At the r²SCAN+rVV10 level, antipolar orthorhombic (Pbca) Hf0.5Zr0.5O2 with Ce on 12.5% of the cation sites (clamped to the polar phase's (111) plane at +2% biaxial strain, in its own lowest orientation, one quasi-random Hf14Zr14Ce4O64 cell) shows an effective number of nearest neighbors of O of 3.4 and an average length of bonds to O of 2.171 Å.
According to DFT-r2SCAN, a Pd interstitial in hafnium silicate (space group No. 141) has a distance between Pd and its nearest neighbor O in the +4 charge state of 1.97 Å, a distance between Pd and its nearest neighbor O in the +3 charge state of 1.96 Å, a distance between Pd and its nearest neighbor O in the +1 charge state of 2.04 Å, a distance between Pd and its nearest neighbor O in the 0 charge state of 2.06 Å, a distance between Pd and its nearest neighbor Si in the -2 charge state of 2.21 Å and a distance between Pd and its nearest neighbor Si in the -4 charge state of 2.32 Å.
At the HSE06 on r²SCAN geometries level, an O atom (bonded to 2 Ga and 1 Zn; 3.08 Å from the defect) at an O vacancy (charge 0; the missing O was bonded to 3 Ga; nearest metals Ga at 1.4 Å, Ga at 1.9 Å, Ga at 2.7 Å, Zn at 3.2 Å and Ga at 3.5 Å) in amorphous gallium-zinc oxide (2:1 Ga:Zn) (remark: such values missed their lab check; a learned potential made the glass) shows a ¹⁷O quadrupole coupling C_Q (eQV_zz/h) of 5.23 MHz.
According to DFT-HSE06, complex of one oxygen vacancy and 2 hydrogen atoms near the a-La₂O₃/a-SiO₂ interface (6.0 Å into the amorphous SiO2 from interface 1) (remark: one site in one model; a metastable level; the passivant doesn't stay bonded at the defect; the defect moves or rebonds away from this site; its rebonding leaves an atom further out short of a bond; an unsure charge correction; this method missed its lab check) has a defect level (+3/+2) above EV of a-La₂O₃ of 0.78 eV.
At the r²SCAN-D4/SMD//B3LYP-D4 level, the aqueous cleavage of the Si-O bond of Si(C(CH3)3)(CH3)2-OSiH3 (a cluster model of a silylated oxide or low-k film) by acid hydrolysis with H3O⁺ (3 further explicit waters, etchant at 1 mol/L, direct path with no adduct) (remark: this method missed its lab check; the change with temperature is unreliable; probably too high, as the hydronium must stay beside the bond) shows a lg(k/s⁻¹) per bond from Eyring theory at 80 °C and c(etchant) = 1 mol/L of -6.1 and a lg(k/s⁻¹) per bond from Eyring theory at 160 °C and c(etchant) = 1 mol/L of -4.2.
At the HSE06 on r²SCAN+rVV10 geometries level, layered hexagonal (held flat) ZnO with Sc on 12.5% of the cation sites and compensating vacancies on 6.25% of the cation sites (stress-free, one quasi-random Zn39Sc6O48 cell) (remark: not checked against measurements) shows an energy relative to the wurtzite-type (B4) structure of 55.3 meV per formula unit.
According to DFT-r2SCAN, an O vacancy neighboring In substituting for Hf in baddeleyite-type hafnium oxide (in its lowest form at each charge) (remark: not checked against measurements) has a lowest principal value of the defect elastic dipole, q = +1, Fermi energy at the valence-band maximum (expansion positive) of -1.6 eV, a middle eigenvalue of the elastic dipole tensor, charge state +1, EF at the valence band maximum (positive for lattice expansion) of 2.9 eV and a largest eigenvalue of the defect force-dipole tensor at charge +1, with the Fermi level at the valence band edge (positive when the defect expands the lattice) of 5.2 eV.
According to r²SCAN with semicore states, a Ga atom (bonded to 4 O at 1.83 to 1.86 Å) in amorphous InGaZnO_x (In/Ga/Zn molar ratio 1/4/1) (defect-free, quenched sample 4) (remark: such values missed their lab check; a learned potential made the glass) has a ⁷¹Ga NMR quadrupolar coupling parameter C_Q of -9.3 MHz.
At the RPBE//r²SCAN+rVV10 level, the reaction I* + H* → HI(g) (recombinative desorption) at facing atoms of two dimer rows (Ge-I and Sn-H) on otherwise uncovered germanium (001) surface with 2×1 periodicity (2.56 nm² cell) (remark: r2SCAN+rVV10 missed its lab check on barriers; no saddle was found) shows an activation barrier of 0.85 eV.
At the detailed balance with unit sticking on r²SCAN+rVV10//rev-vdW-DF2 level, the adsorbate cyclo[C(CH₂CH₃)(SiI₃)CHCHCHCH] on a CoSi₂(110) slab with Co and Si both in the terminating layer (remark: the same calculation in rev-vdW-DF2 missed its lab check on binding energies) shows a log10(k_des/s⁻¹) at 200 °C of 5.3, a log10(k_des/s⁻¹) at 300 °C of 7.5 and a log10(k_des/s⁻¹) at 400 °C of 9.1.
At the DD-r²SCAN + one-dimensional multiphonon theory with HSE06 coupling level, Mn substituting for B in zincblende boron nitride (net spin 3 μB at charge +1 and 4 μB at charge 0, in a metastable form at charge +1) (remark: the carrier changes its orbital on the way; from an extrapolated curve; such values missed their lab check badly, and real capture can be far faster) shows a direct multiphonon hole capture cross-section at 300 K, charge state 0 of 4.9e-19 cm².
According to r²SCAN+rVV10, the removal of one surface atom as TiF4(g) on rearranged form of bare C54-TiSi₂(001), after adsorbing 7.7 F per nm² (1.57 nm² cell) (remark: not checked against measurements; a rebuilt layer, which a real surface needn't reach; an upper bound) has an E_removal (easiest site found, any ligands from the surface) of 3.49 eV.
At the PBEsol on r²SCAN+rVV10 geometries level, a wurtzite Al₀.₆₇Sc₀.₃₃N(0001) capacitor with Ru(0001) electrodes under short-circuit boundary conditions (8 cation planes thick, ordered alloy with zigzag chains of the rarer cation, hcp Ru strained to fit the film, abrupt single-domain model, with 2/3 N added for each outermost cation at its top interface, at the top electrode) (remark: the same calculation in r2SCAN+rVV10 missed its lab check; includes any change in the interface's bonding) shows a switching-induced shift of the electron injection barrier (P away from minus toward the electrode) of 0.24 eV.
At the rev-vdW-DF2 level, N(CH₃)₂* on Al-terminated Al₃Ta(110) precovered with 17.2 Al*/nm² (1.4 nm² cell) shows a Bader net charge Q_ads of -0.93 e, an adsorption-induced work function shift Δφ of -0.43 eV and a highest harmonic wavenumber of the adsorbate of 2992 1/cm.
At the r²SCAN+rVV10 with HSE06 band edges level, an As interstitial in paraguanajuatite (bismuth selenide) (remark: a lower state may be missing; spin-orbit coupling matters here, and is left out; a charge may not be stable; this method missed its lab check) shows a (3+/1-) CTL above the VBM of 0.72 eV and a (3+/1-) CTL below the CBM of 0.09 eV.
According to DFT-r2SCAN, a free-standing 1.22 nm thick (100) film of PtAl (space group P213) (10 atomic layers, both faces Al/Pt-terminated and cut 0.92 Å above the next Al/Pt layer, with 4.2 O atoms/nm² adsorbed in an ordered layer on the top face) has a DOS(EF) normalised by the number of atoms in the conductor of 0.216 states/(eV atom).
At the DD-PBE0 on HSE06 geometries level, Fe substituting for Ti in rutile titanium dioxide (charge -1, spin 5/2, about D2h symmetry, nucleus: Ti with 6 O at 1.92 to 2.00 Å, 2.96 Å from the atom with the most spin, mean of 2 alike) shows a net unpaired spin inside the atomic Voronoi polyhedron of 0.003 electrons.
According to HISS, near-interfacial V_O in an amorphous Y₂O₃/SiO₂ bilayer, both layers amorphous (1.3 Å into the amorphous Y2O3 from interface 1, at a site bonded to 4 Y) (remark: one site in one model; shallow levels aren't counted; a lower structure may be missing) has a stable charge state q at EF = EV (amorphous Y₂O₃) of 2 e and a stable charge state at the CBM of amorphous Y₂O₃ of 0.00 e.
According to PBEsol on r²SCAN geometries, an additional Ge atom in phosphosilicate glass (PSG) containing one P atom for every eight Si atoms (charge +1, Fermi level at mid-gap, mean over cells' lowest sites) (remark: not checked against measurements; the glass is a bond-switching model; the glass settled further in some cells) has a formation energy in the Ge-rich limit (bulk Ge reference) of 2.53 eV and a solution energy relative to a free Ge atom of -1.62 eV.
According to DFT-r2SCAN, an O atom (bonded to 3 Zn; 2.98 Å from the defect) at interstitial H (charge +1; as a hydroxyl; nearest metals Zn at 2.5 Å, Ga at 2.5 Å, Zn at 2.6 Å, Zn at 2.9 Å and Zn at 3.1 Å) in amorphous Ga-Zn oxide (Ga:Zn = 1:2) (remark: not checked against measurements; a learned potential made the glass; without the cell's charged background, about 0.2 eV higher per unit of positive charge; with the core hole its sign may differ) has an O 1s XPS binding energy shift (initial-state approximation) referenced to the mean of all O sites in the defect-free film of -0.83 eV and an initial-state O 1s core-level binding energy shift relative to the same atom in the defect-free structure of 0.11 eV.
According to LAK on r²SCAN geometries, an O atom (bonded to 2 Ga and 2 Zn; to 2 Ga and 1 Zn without the defect; 2.35 Å from the defect) at an O vacancy with one H 2.4 Å away (charge -1; as H on metal; the missing O was bonded to 3 Ga; the metals nearest to the vacant site are Ga at 1.4 Å, Zn at 2.0 Å, Ga at 2.3 Å, Zn at 3.0 Å and Ga at 3.2 Å) in amorphous InGaZnO_x (In/Ga/Zn molar ratio 1/2/1) (remark: such values missed their lab check; a learned potential made the glass; metals trap two of the electrons, and in HSE06 such forms are almost never as stable as charge +1) has a ¹⁷O quadrupole coupling C_Q (eQV_zz/h) of -3.70 MHz.
At the r²SCAN molecular dynamics level, one impact of a neutral 25 eV F atom on Si(100)-(2×1):Br with one Br per dimer Si atom (incident along the normal, on a line that passes 0.93 Å from Br 2.1 Å above the top and 0.70 Å from Si at the top, slab at 0 K, depths below the host's highest atom, negative above it) (remark: one trajectory, not a mean) shows an E_kin,proj(t = 0.6 fs) of 25.46 eV, an E_kin,proj(t = 4.5 fs) of 25.54 eV, an E_kin,proj(t = 8.4 fs) of 25.72 eV, an E_kin,proj(t = 12.3 fs) of 24.32 eV, an E_kin,proj(t = 16.6 fs) of 15.10 eV and an E_kin,proj(t = 21.6 fs) of 18.81 eV.
At the r²SCAN+rVV10 level, La substituting for Hf at the 180° domain wall on (010) in ferroelectric orthorhombic (Pca2_1) HfO₂ (with the tetragonal pattern reversed and the polar layers in register, which is locally Pbca, at -2% biaxial strain across the polar axis, charge -1, defect at (0, 0, 0) of the non-polar parent's cell, one defect per 52 Å² of wall) (remark: not checked against measurements; uncorrected for its images' field, which can attract the wall) shows a domain-wall binding energy of the defect (positive = bound) of 0.070 eV and an absolute domain-to-domain energy difference of the defect of 0.000 eV.
According to r²SCAN-D4//ωB97X-D3(BJ), the gas-phase reaction Ti(CH₃CH(CH₃)O)4 + CH₃OH → Ti(CH₃CH(CH₃)O)3(CH₃O) + CH₃CH(CH₃)OH (remark: the same calculation in ωB97M-V missed its lab check on activation energies; the saddle lies below the separated products) has an activation enthalpy at 298 K relative to the separated reactants on the singlet surface of -9.0 kJ mol⁻¹.
According to HSE06 on r²SCAN geometries, amorphous InGaZnO_x (In/Ga/Zn molar ratio 1/3/6) (defect-free) (remark: such values missed their lab check; a learned potential made the glass) has an average magnitude of the ¹⁷O quadrupole coupling constant C_Q (mean of 8 melt-quenched structures) of 3.72 MHz, a ¹⁷O NMR quadrupolar coupling C_Q (mean absolute value, minimum over 8 melt-quench models) of 3.38 MHz, a highest per-sample mean magnitude of the ¹⁷O nuclear quadrupole coupling constant C_Q across 8 quenched samples of 4.00 MHz, a 1σ of the mean absolute ¹⁷O C_Q over 8 quenched samples of 0.22 MHz, an average absolute ⁶⁷Zn quadrupole coupling constant C_Q over 8 quenched models of 22.8 MHz and a mean size of the quadrupole coupling C_Q of ⁶⁷Zn, lowest of 8 quenched samples of 20.9 MHz.
At the r²SCAN ΔSCF on r²SCAN+rVV10 geometries level, an O atom (bonded to H and C, and to Rh of the surface) of intact adsorbed tBuOH on bare Rh(111) surface (coverage 1.01 per nm²) (remark: not checked against measurements) shows a core-level O 1s binding-energy shift (relative to O bonded to H and C in gaseous tBuOH, after adding the adsorbate-free surface's work function) of -0.53 eV, an initial-state part of the O 1s shift (relative to O bonded to H and C in gaseous tBuOH, after adding the adsorbate-free surface's work function) of 2.50 eV and a final-state (screening) part of the O 1s shift (relative to O bonded to H and C in gaseous tBuOH, after adding the adsorbate-free surface's work function) of -3.03 eV.
According to rev-vdW-DF2, HI adsorbed on Si-terminated MnP-type RhSi(011) (axes b < a < c) precovered with 8.8 I per nm² (1.58 nm² cell) (remark: this method missed its lab check on clean surfaces; an adsorbed state may be short-lived; it binds differently on the clean surface) has an adsorption energy relative to that on the clean surface (positive = destabilized) of 0.15 eV.
According to HSE06-D3(BJ)//r²SCAN+rVV10, the reaction PH2* → PH* + H* (decomposition of an adsorbed fragment; the group's H moves to a surface As atom that is three or more bonds from its site) at two bonded surface atoms (In-PH2 and As-H) on otherwise clean InAs(110) (1.57 nm² cell) (remark: not checked against measurements; the surface rearranged as it relaxed) has a reaction energy of 1.21 eV.
According to rev-vdW-DF2, an ordered monolayer of the amine C10H6F17N (R-NH2 → RNH2*, R = 1H,1H,2H,2H-perfluorodecyl) on unpassivated (010) face of β-Ga₂O₃ (1.46 molecules per nm², 1 per cell) (remark: this kind of calculation missed its lab check) has a ML thickness (top atom of uncoated substrate to top atom of film, leaving out H) of 7.2 Å.
At the DFT-r2SCAN level, a Ga atom (bonded to 5 O; to 4 O without the defect; 3.98 Å from the defect) at an O vacancy holding one H (charge -1; as H on metal; the missing O was bonded to 2 In, 1 Ga and 1 Zn; nearest metals Zn at 1.8 Å, Ga at 2.0 Å, In at 2.2 Å, In at 2.6 Å and In at 3.3 Å) in amorphous InGaZnO_x (In/Ga/Zn molar ratio 3/2/1) (remark: such values missed their lab check; a learned potential made the glass; it may ionize in a larger cell; metals trap two of the electrons, and in HSE06 such forms are almost never as stable as charge +1; includes a lasting rearrangement of the glass) shows a ⁷¹Ga NMR quadrupolar coupling parameter C_Q of 8.8 MHz and an electric-field-gradient (EFG) asymmetry η of 0.57.
At the r²SCAN-D4/SMD//B3LYP-D4 level, the aqueous SiF₃-OSiH₃ + HF₂⁻ reaction (Si–O cleavage, SiO₂ cluster model) (1 further explicit water, etchant at 1 mol/L, associative path) (remark: this method missed its lab check; with so few waters the separated reactants lie too high, so the etchant seems too reactive) shows a G(first intermediate, adduct) − G(separated reactants) at 25 °C of -24.6 kJ mol⁻¹, a Gibbs free energy of TS2 (Si–O bond formation) relative to the separated reactants at 25 °C of -2.4 kJ mol⁻¹, a ΔG(IM2) relative to isolated reactants (adduct, T = 25 °C) of -13.7 kJ mol⁻¹, a ΔG‡(TS3) relative to separated reactants (Si–O scission + 2 H transfers, 25 °C) of 1.7 kJ mol⁻¹ and a Gibbs free energy of the product complex relative to the separated reactants at 25 °C of -35.9 kJ mol⁻¹.
At the optB88-vdW on rev-vdW-DF2 geometries level, an ordered monolayer of the sulfonic acid C6H6O3S (R-SO3H → RSO3* + ½ H2, R = phenyl) on clean silver (111) surface (4.63 molecules per nm², 2 per cell) (remark: not checked against measurements) shows a grafting energy per molecule from the vapour onto the ungrafted surface (favourable when negative) of -1.49 eV.